According to r²SCAN, tetragonal AgGaAl5 [P4/mmm] has an unscreened plasma energy of the conduction electrons of 9.21 eV, an unscreened plasma energy (minimum over polarisation directions) of 7.86 eV, an energy of the lowest-lying plasmon of 14.47 eV, a −ε_1/ε_2 at 633 nm of 0.98, a solar-weighted absorptance of an optically thick sample of 15 % and a daylight transmittance of a 10 nm film of 10 %. At the r²SCAN level, orthorhombic Ti2Mo4Si5 [Ibam] shows an unscreened plasma energy of the conduction electrons of 2.59 eV, an unscreened plasma energy (minimum over polarisation directions) of 1.73 eV, an energy of the lowest-lying plasmon of 20.91 eV, a solar-weighted absorptance of an optically thick sample of 45 %, a daylight transmittance of a 10 nm film of 22 % and a hyperbolic window width of 0.00 eV. According to r²SCAN+rVV10, monoclinic K2GaAs2 [P21/c] has an energy offset between the first and second valence bands of 0.00 eV. At the r²SCAN+rVV10 level, triclinic C12H8N2O4S3 [P-1] shows a formation energy relative to the convex hull of 446 meV/atom, a cohesive energy of 4.91 eV/atom and a density of 1.75 g/cm3. At the r²SCAN+rVV10 level, triclinic C12H16NiO2S8 [P-1] shows a computed E_gap of 0.66 eV. According to r²SCAN, orthorhombic ZrPd6Pt5 [Immm] has an unscreened plasma frequency of 3.49 eV, a square root of the mean-square Fermi velocity of 2.55 ×10⁵ m/s, a ρλ of 12.5 ×10⁻¹⁶ Ω m², a minimum unscreened plasma frequency of 3.06 eV, a Drude plasma energy (maximum over directions) of 4.02 eV and a figure of merit ρλ along the optimal transport axis of 9.78 ×10⁻¹⁶ Ω m². At the r²SCAN level, trigonal Ce5Cu19P12 [P31m] shows a phosphorus 3p band centre (filled states only, Fermi level at zero) of -4.12 eV. According to r²SCAN+rVV10, monoclinic K3YU2S6 [C2/m] has a cell volume per atom of 26.5 Å3/atom. According to r²SCAN+rVV10, K3Np2PuSe6 [C2/m] has a formation energy relative to the convex hull of 0.0 meV/atom, a cohesive energy of 4.53 eV/atom, a density of 6.00 g/cm3 and a DFT+SOC formation energy of -1.780 eV/atom. At the r²SCAN level, triclinic Ag2GeAsSe4 [P1] shows an Ag 4d PDOS per atom integrated over occupied states of 9.8, a silver 4d band centre (filled states only, Fermi level at zero) of -3.80 eV, a Ge 4s PDOS per atom integrated over occupied states of 1.8, a germanium 4s band centre (filled states only, Fermi level at zero) of -7.16 eV, a Ge 4p PDOS per atom integrated over occupied states of 2.1 and an As 4s PDOS per atom integrated over occupied states of 1.9. According to r²SCAN+U+rVV10, Rb3CuMn2Br9 [P-3m1] has a density of states at the Fermi level of 0.14 per eV per atom. According to r²SCAN, orthorhombic La2MnSi [Amm2] has a cell volume per atom of 27.5 Å3/atom.